- NaCl-type ErP, electrons as charge carriers: r²SCAN + spin-orbit coupling (remark: The undoped crystal's own electrons and holes change the coefficient by 10 μV/K or more up to 10²⁰ per cm³ at 300 K, up to 10²⁰ at 600 K and up to 10²¹ at 900 K, and the second set's often at heavier doping and lower temperature too. Those values hang on the overlap, and on giving electrons and holes the same relaxation time. r2SCAN can close a real gap. In the DFT code and without spin-orbit coupling, HSE06 gives these bands no gap) S (900 K, doping 1e+18 cm⁻³) -13 uV/K, S (900 K, doping 1e+19 cm⁻³) -14 uV/K, S (900 K, doping 1e+20 cm⁻³) -17 uV/K, S (900 K, doping 1e+21 cm⁻³) -36 uV/K
- Li₂SiO₃ (space group Cmc2₁), hole-type charge carriers: r²SCAN + spin-orbit coupling S (900 K, doping 1e+18 cm⁻³) 836 uV/K, S (900 K, doping 1e+19 cm⁻³) 638 uV/K, S (900 K, doping 1e+20 cm⁻³) 440 uV/K, S (900 K, doping 1e+21 cm⁻³) 244 uV/K
- pyrite FeS₂ (space group Pa3̄), hole-type charge carriers: r²SCAN + spin-orbit coupling (remark: The undoped crystal's own electrons and holes change the coefficient by 10 μV/K or more up to 10¹⁸ per cm³ at 600 K and up to 10²⁰ at 900 K, and the second set's often at heavier doping and lower temperature too. Those values, of which some even have their sign reversed, hang on the gap, and on giving electrons and holes the same relaxation time. r2SCAN usually makes a gap too narrow; The holes are so heavy that they may hop rather than move in bands, which the calculation assumes) S (900 K, doping 1e+18 cm⁻³) -403 uV/K, S (900 K, doping 1e+19 cm⁻³) 90 uV/K, S (900 K, doping 1e+20 cm⁻³) 556 uV/K, S (900 K, doping 1e+21 cm⁻³) 371 uV/K
- Ba2SrB2S6 (space group C2/m), electrons: HSE06 + spin-orbit coupling S (900 K, doping 1e+18 cm⁻³) -676 uV/K, S (900 K, doping 1e+19 cm⁻³) -478 uV/K, S (900 K, doping 1e+20 cm⁻³) -288 uV/K, S (900 K, doping 1e+21 cm⁻³) -127 uV/K
- YRh₃Si₂ (space group Imma), electrons as charge carriers: r²SCAN + spin-orbit coupling (remark: The undoped crystal's own electrons and holes change the coefficient by 10 μV/K or more up to 10²¹ per cm³ at 300 K, up to 10²¹ at 600 K and up to 10²¹ at 900 K, and the second set's often at heavier doping and lower temperature too. Those values, of which some even have their sign reversed, hang on the overlap, and on giving electrons and holes the same relaxation time) S (900 K, doping 1e+18 cm⁻³) 15 uV/K, S (900 K, doping 1e+19 cm⁻³) 14 uV/K, S (900 K, doping 1e+20 cm⁻³) 14 uV/K, S (900 K, doping 1e+21 cm⁻³) 2 uV/K
- Hg₂CdTe₂S (space group Cmc2₁), hole-type charge carriers: r²SCAN + spin-orbit coupling (remark: The undoped crystal's own electrons and holes change the coefficient by 10 μV/K or more up to 10¹⁸ per cm³ at 300 K, up to 10¹⁹ at 600 K and up to 10²⁰ at 900 K, and the second set's often at heavier doping and lower temperature too. Those values, of which some even have their sign reversed, hang on the gap, and on giving electrons and holes the same relaxation time. r2SCAN usually makes a gap too narrow. HSE06 gives these bands a gap of 0.47 eV) S (900 K, doping 1e+18 cm⁻³) -97 uV/K, S (900 K, doping 1e+19 cm⁻³) -15 uV/K, S (900 K, doping 1e+20 cm⁻³) 228 uV/K, S (900 K, doping 1e+21 cm⁻³) 99 uV/K
- Ag₃VS₄ (space group Pmn2₁), hole-type charge carriers: r²SCAN + spin-orbit coupling (remark: The undoped crystal's own electrons and holes change the coefficient by 10 μV/K or more up to 10¹⁸ per cm³ at 600 K and up to 10¹⁹ at 900 K, and the second set's often at heavier doping and lower temperature too. Those values hang on the gap, and on giving electrons and holes the same relaxation time. r2SCAN usually makes a gap too narrow. HSE06 gives these bands a gap of 1.38 eV) S (900 K, doping 1e+18 cm⁻³) 288 uV/K, S (900 K, doping 1e+19 cm⁻³) 426 uV/K, S (900 K, doping 1e+20 cm⁻³) 283 uV/K, S (900 K, doping 1e+21 cm⁻³) 121 uV/K
- BaBi₂F₁₂ (space group P1̄), electrons as charge carriers: HSE06 + spin-orbit coupling S (900 K, doping 1e+18 cm⁻³) -627 uV/K, S (900 K, doping 1e+19 cm⁻³) -429 uV/K, S (900 K, doping 1e+20 cm⁻³) -236 uV/K, S (900 K, doping 1e+21 cm⁻³) -72 uV/K
- Tl₂TiF₆ (space group P3̄m1), hole-type charge carriers: r²SCAN + spin-orbit coupling S (900 K, doping 1e+18 cm⁻³) 837 uV/K, S (900 K, doping 1e+19 cm⁻³) 639 uV/K, S (900 K, doping 1e+20 cm⁻³) 441 uV/K, S (900 K, doping 1e+21 cm⁻³) 243 uV/K
- Zn₂Ti₃O₈ (space group C2/m), electrons as charge carriers: HSE06 + spin-orbit coupling S (900 K, doping 1e+18 cm⁻³) -729 uV/K, S (900 K, doping 1e+19 cm⁻³) -531 uV/K, S (900 K, doping 1e+20 cm⁻³) -336 uV/K, S (900 K, doping 1e+21 cm⁻³) -162 uV/K
- KC₃O₅N₄H (space group P1̄), hole-type charge carriers: r²SCAN + spin-orbit coupling (remark: The holes are so heavy that they may hop rather than move in bands, which the calculation assumes) S (900 K, doping 1e+18 cm⁻³) 837 uV/K, S (900 K, doping 1e+19 cm⁻³) 638 uV/K, S (900 K, doping 1e+20 cm⁻³) 440 uV/K, S (900 K, doping 1e+21 cm⁻³) 239 uV/K
- NaZn(CO₃)(OH) (space group Pc), electrons as charge carriers: r²SCAN + spin-orbit coupling S (900 K, doping 1e+18 cm⁻³) -554 uV/K, S (900 K, doping 1e+19 cm⁻³) -358 uV/K, S (900 K, doping 1e+20 cm⁻³) -173 uV/K